r2SCAN gives Al4 As4 In1 Sb1 in R3m (+1% biaxial strain parallel to (11-20)) a volume per atom of 26 Å³ per atom.
r²SCAN+SOC predicts that C1 Sn11 in P3m1 has a volume per atom of 32 Å³ per atom.